- Cu2O(100) (native Cu oxide model, 5.6 bridging OH/nm²) vs. a-SiO2 (4.1 OH/nm²), initial uptake of MoCl5 after the inhibitor ethanol (100 Pa; a layer with a one-molecule gap in each cell wherever it stays), under 10 Pa of precursor: transition-state theory on optB88-vdW//r²SCAN+rVV10 (no better than guessing on published processes) (remark: r2SCAN+rVV10 missed its lab check on sticking probabilities; first steps on ideal surfaces, not a film's selectivity; one patch of a glass that a learned potential made; the slab has a lower form; this approach missed its lab check on selectivity; uptake on oxidised Cu is rough) log₁₀ of the uptake selectivity ratio, oxidized Cu over SiO2, at 250 °C 0.0